Computed values

the gas-phase dissociative ionization e⁻ + HfF3 → HfF2⁺ + F + 2 e⁻ by PBE0-D3(BJ)//ωB97X-D3(BJ) (remark: not checked against measurements) -> thermochemical threshold energy at 0 K 14.27 eV
adsorbed HCN on the Si termination of C49-TiSi$_{2}$(021) (indexed with a < c < b) by optB88-vdW//rev-vdW-DF2 (remark: the same calculation in rev-vdW-DF2 missed its lab check) -> adsorption energy (negative if bound) -1.91 eV, formation energy (against CH4(g), NH3(g) and H2(g)) 1.18 eV
dried amorphous SiO$_{2}$ substrate with exposed, strained silicon sites and 1.4 × 10¹⁴ free OH groups per cm², N atom (in C2H6N; bonded to 2 C, and to Si of the surface) of reacted Mo(NMe2)4 (split into C6H18MoN3 (on O) and C2H6N (on Si)), adsorbate coverage of 0.69 per nm² by r²SCAN ΔSCF on r²SCAN+rVV10 geometries (remark: not checked against measurements; one small patch, and a learned potential made the glass; the surface is metastable, as it has a lower form; other products may be lower) -> core-level N 1s binding-energy shift (relative to N bonded to 2 C and Mo in gaseous Mo(NMe2)4) 1.04 eV, initial-state part of the N 1s shift (relative to N bonded to 2 C and Mo in gaseous Mo(NMe2)4) 0.88 eV, final-state (screening) part of the N 1s shift (relative to N bonded to 2 C and Mo in gaseous Mo(NMe2)4) 0.16 eV
Ga-Zn-O in the amorphous phase (Ga:Zn at. ratio 1:5), O atom (bonded to 1 Ga and 3 Zn; 2.87 Å from the defect) at interstitial H (charge -1; as a hydroxyl; nearest metals Zn at 2.4 Å, Zn at 2.4 Å, Zn at 2.6 Å, Zn at 2.6 Å and Zn at 2.7 Å) by LAK on r²SCAN geometries (remark: such values missed their lab check; a learned potential made the glass; metals trap two of the electrons, and in HSE06 such forms are almost never as stable as charge +1; includes a lasting rearrangement of the glass) -> quadrupole coupling C_Q of ¹⁷O -1.61 MHz